DFT results

1. amorphous oxide with a metal composition of In:Ga:Zn = 10:1:1, 17 non-hydroxyl O atoms (those within 4 Å of the defect) at two interstitial H from a split H2 (charge 0; as one H on metal and a hydroxyl; the metals nearest to either H are In at 1.9 Å, In at 2.0 Å, In at 2.5 Å, In at 2.6 Å and In at 2.7 Å): r²SCAN (remark: not checked against measurements; a learned potential made the glass) mean initial-state O 1s core-level shift (CLS) in binding energy vs. the same atoms without the defect 0.06 eV
2. a-GaZnO (Ga:Zn = 1:2), 11 non-hydroxyl O atoms (those within 4 Å of the defect) at interstitial H (charge +1; as a hydroxyl; nearest metals Zn at 2.3 Å, Zn at 2.5 Å, Ga at 2.6 Å, Zn at 2.8 Å and Ga at 2.9 Å): r²SCAN (remark: not checked against measurements; a learned potential made the glass; includes a lasting rearrangement of the glass; without the cell's charged background, about 0.2 eV higher per unit of positive charge) mean initial-state O 1s core-level shift (CLS) in binding energy vs. the same atoms without the defect -0.02 eV
3. amorphous In-Zn oxide (In:Zn = 2:1), 13 non-hydroxyl O atoms (those within 4 Å of the defect) at interstitial H (charge +1; as a hydroxyl; nearest metals Zn at 2.4 Å, In at 2.6 Å, In at 2.8 Å, In at 2.9 Å and In at 3.0 Å): r²SCAN (remark: not checked against measurements; a learned potential made the glass; the structure isn't a minimum in HSE06; without the cell's charged background, about 0.2 eV higher per unit of positive charge) mean initial-state O 1s core-level shift (CLS) in binding energy vs. the same atoms without the defect 0.07 eV
4. amorphous In-Ga oxide (In:Ga = 1:2), 16 O atoms (those within 4 Å of the defect) at an O vacancy (charge +2; the missing O was bonded to 2 In and 1 Ga; nearest metals In at 1.6 Å, Ga at 2.6 Å, In at 2.6 Å, Ga at 3.1 Å and Ga at 3.6 Å): r²SCAN (remark: not checked against measurements; a learned potential made the glass; includes a lasting rearrangement of the glass; without the cell's charged background, about 0.2 eV higher per unit of positive charge) mean initial-state O 1s core-level shift (CLS) in binding energy vs. the same atoms without the defect 0.20 eV
5. a-InGaO (In:Ga = 2:1), 15 O atoms (those within 4 Å of the defect) at an O vacancy holding one H (charge -1; as H on metal; the missing O was bonded to 4 In; nearest metals In at 2.0 Å, In at 2.2 Å, In at 2.4 Å, In at 2.6 Å and Ga at 3.4 Å): r²SCAN (remark: not checked against measurements; a learned potential made the glass; it may ionize in a larger cell; metals trap two of the electrons, and in HSE06 such forms are almost never as stable as charge +1; includes a lasting rearrangement of the glass; without the cell's charged background, about 0.2 eV higher per unit of positive charge) mean initial-state O 1s core-level shift (CLS) in binding energy vs. the same atoms without the defect 0.23 eV
6. amorphous oxide with a metal composition of In:Ga:Zn = 1:3:2, 14 O atoms (those within 4 Å of the defect) at an O vacancy holding one H (charge -1; as H on metal; the missing O was bonded to 2 Ga and 2 Zn; nearest metals Ga at 1.8 Å, Zn at 2.2 Å, Ga at 2.4 Å, Zn at 3.3 Å and Ga at 3.6 Å): r²SCAN (remark: not checked against measurements; a learned potential made the glass; metals trap two of the electrons, and in HSE06 such forms are almost never as stable as charge +1; without the cell's charged background, about 0.2 eV higher per unit of positive charge) mean initial-state O 1s core-level shift (CLS) in binding energy vs. the same atoms without the defect -0.03 eV
7. amorphous oxide with a metal composition of In:Ga:Zn = 1:2:1, 10 non-hydroxyl O atoms (those within 4 Å of the defect) at interstitial H (charge -1; as a hydroxyl; nearest metals Zn at 2.3 Å, Zn at 2.4 Å, Zn at 2.6 Å, Ga at 2.8 Å and Ga at 3.5 Å): r²SCAN (remark: not checked against measurements; a learned potential made the glass; metals trap two of the electrons, and in HSE06 such forms are almost never as stable as charge +1; includes a lasting rearrangement of the glass; without the cell's charged background, about 0.2 eV higher per unit of positive charge) mean initial-state O 1s core-level shift (CLS) in binding energy vs. the same atoms without the defect -0.08 eV
8. a-GaZnO (Ga:Zn = 1:5), 11 non-hydroxyl O atoms (those within 4 Å of the defect) at interstitial H (charge -1; as a hydroxyl; nearest metals Zn at 2.4 Å, Zn at 2.5 Å, Zn at 2.6 Å, Zn at 2.6 Å and Zn at 2.8 Å): r²SCAN (remark: not checked against measurements; a learned potential made the glass; it may ionize in a larger cell; metals trap two of the electrons, and in HSE06 such forms are almost never as stable as charge +1; includes a lasting rearrangement of the glass; without the cell's charged background, about 0.2 eV higher per unit of positive charge) mean initial-state O 1s core-level shift (CLS) in binding energy vs. the same atoms without the defect 0.16 eV
9. amorphous oxide with a metal composition of In:Ga:Zn = 1:3:6, 84 O atoms, defect-free, melt-quenched sample 6: r²SCAN (remark: not checked against measurements; a learned potential made the glass) initial-state O 1s BE shift vs. the overall O mean, averaged over the 8 atoms with 2 Ga and 1 Zn nearest neighbors 0.14 eV, initial-state O 1s BE shift vs. the overall O mean, averaged over the 6 atoms with 2 Ga and 2 Zn nearest neighbors 0.56 eV, initial-state O 1s BE shift vs. the overall O mean, averaged over the 21 atoms with 1 Ga and 2 Zn nearest neighbors -0.33 eV, initial-state O 1s BE shift vs. the overall O mean, averaged over the 11 atoms with 1 Ga and 3 Zn nearest neighbors 0.15 eV, initial-state O 1s BE shift vs. the overall O mean, averaged over the 7 atoms with 2 In and 2 Zn nearest neighbors 0.08 eV, site-averaged initial-state O 1s core-electron binding energy (CEBE) shift in the 1 In + 2 Ga + 1 Zn coordination environment (3 sites, zero at the mean of all O) 0.51 eV
10. a-InGaO (In:Ga = 3:1), 12 non-hydroxyl O atoms (those within 4 Å of the defect) at interstitial H (charge +1; as a hydroxyl; nearest metals Ga at 2.2 Å, In at 2.6 Å, In at 2.6 Å, In at 2.7 Å and In at 2.7 Å): r²SCAN (remark: not checked against measurements; a learned potential made the glass; without the cell's charged background, about 0.2 eV higher per unit of positive charge) mean initial-state O 1s core-level shift (CLS) in binding energy vs. the same atoms without the defect 0.17 eV
11. amorphous Ga2O3, 108 O atoms, defect-free, melt-quenched sample 7: r²SCAN (remark: not checked against measurements; a learned potential made the glass) initial-state ΔBE(O 1s), avg. of the 99 atoms bonded to 3 Ga vs. avg. of all O 0.00 eV, initial-state ΔBE(O 1s), avg. of the 7 atoms bonded to 4 Ga vs. avg. of all O 0.19 eV